Calculated properties

[PBEsol on HSE06 geometries] bixbyite yttrium sesquioxide, defect pair of Al at the Y position and N at the O position, charge 0, spin 1/2, on the Y site with 6 O at a mean 2.28 Å, about C1 symmetry, nucleus: Y with 5 O at 2.17 to 2.36 Å and 1 N at 2.56 Å, 2.56 Å from the atom with the most spin (remark: the isotropic part lacks core polarization): A_iso(⁸⁹Y) = -7.55 MHz, A_dip(⁸⁹Y) (A∥ = A_iso + 2A_dip) = -3.52 MHz